At the r2SCAN level, the (100) surface of GaIn4As2Sb3 (space group I-4m2, #119) (6.7 Å film) shows an electron affinity χ of 4.46 eV.
At the HSE06 level, the (100) surface of Al5Co2Hf (space group I4/mmm, #139) (3.9 Å film) shows a calculated bandgap energy of 0.00 eV.